When AuV [Pmma] is calculated with DFT-LDA, the transverse speed of sound in a polycrystal is 1.925 km/s and the elastic Debye temperature is 265.7 K.
When HgNa2O2 [I4/mmm] (-0.5% axial strain in the [100] direction) is calculated with PBEsol+D3, the energy relative to the unstrained cell is 0.083 meV/atom and the uniaxial stress, positive in tension is -0.372 GPa.
We ran HSE06 hybrid DFT on Ta2SiC [R-3m] and found that its lowest optical phonon at the zone centre (negative if imaginary) is 114.2 cm⁻¹.
When AlB2P2As [I-4m2] is calculated with AM05, the formation energy is -0.15 eV per atom.
We ran SOGGA on IrAuIn2 [Pmmm] and found that its theoretical band gap is 0.00 eV.
We ran rVV10 on TaNbCSe2 [P3m1] and found that its lowest optical phonon at the zone centre (negative if imaginary) is 100.8 cm⁻¹.
We ran PET-MAD-S 1.6 (machine-learned potential) on cubic calcium hexafluorozirconate [Fm-3m] and found that its volume is 19.4 Å³ per atom.
When LaBaTe2 [R-3m] ((0001) biaxial strain, ε∥ = +2%, ε⊥ = 0) is calculated with r2SCAN meta-GGA, the lowest optical phonon at the zone centre (negative if imaginary) is 77.17 cm⁻¹.